With DFT-HSE06, we obtain for a V_Se center in monoclinic Zn₃Te₂Se (No. 9) a transition level above valence band (+2/0) of 0.95 eV, a transition level below conduction band (+2/0) of 1.28 eV, a transition level above valence band (0/-2) of 1.71 eV and a transition level below conduction band (0/-2) of 0.52 eV. With r2SCAN+rVV10, we obtain for an isolated Si solute atom in Td-WTe₂ (remark: it replaces Te) a heat of solution at saturation of 1.28 eV and a change of volume of -0.2 Å³ per solute atom. Calculations on the (001) face of tetragonal La₂Au₄GeSi₃ (No. 115) (half a layer of Au termination above Si) with DFT-r2SCAN yield a tensile surface stress averaged over directions of 0.0 N/m. With DFT-r2SCAN, we obtain for the (010) face of cryolite-type Na₃AlH₆ (H termination above H and NaH) an outer atoms move out from slab middle (H) of -0.17 Å. With DFT-HSE06, we obtain for Inᵢ diffusion in rutile GeO₂ (No. 136) (+3 charge state) (remark: In r2SCAN a form with the displaced host atom further from the guest, or the host further rearranged, lies up to 0.5 eV below the lowest compact form) a migration barrier (along [0 0 1]) of 0.89 eV. Calculations on interstitial Ta in LaTa3O9 (C2/m) with DFT-HSE06 yield a transition level above valence band (+5/+4) of 3.21 eV and a transition level below conduction band (+5/+4) of 0.59 eV. Calculations on a Mg_Dy center in double perovskite Sr₂DyNbO₆ with r2SCAN with HSE06 band edges yield a zero phonon line (electron capture at charge 0) of 3.79 eV, a relaxation energy (electron capture at charge 0) of 1.35 eV, a mean phonon energy (electron capture at charge 0) of 50 meV, a lower bound on the Huang Rhys factor (electron capture at charge 0) of 27.3, a classical barrier to nonradiative capture (electron capture at charge 0) of 1.10 eV and an emission peak if radiative (electron capture at charge 0) of 2.44 eV. With DFT-r2SCAN, we obtain for the (110) face of cubic PtSbSe (No. 198) (Se termination above Pt₂SbSe) a surface energy of 0.67 J/m². Calculations on the (100) face of olivine-type CaYGaO₄ (O termination above 2 Ca, from the bulk band edges) with DFT-r2SCAN yield an electron affinity of 1.27 eV. With DFT-r2SCAN, we obtain for a V_Y⁰ center in cubic LaY₃O₆ (No. 206) (Y-rich) a unrelaxed formation energy of 15.60 eV and a change of net moment of 1 μB. Calculations on N on C's site in C (Fd-3m) with DFT-HSE06 (remark: shallow levels aren't counted) yield a highest stable charge of 1 e and a lowest stable charge of -1 e. Calculations on In on Ga's site next to interstitial H in beta-Ga2O3 (C2/m) with DFT-HSE06 yield a binding energy (positive if they attract) (In_Ga(0) + H_i(+1) → In_Ga–H_i(+1)) of 0.04 eV.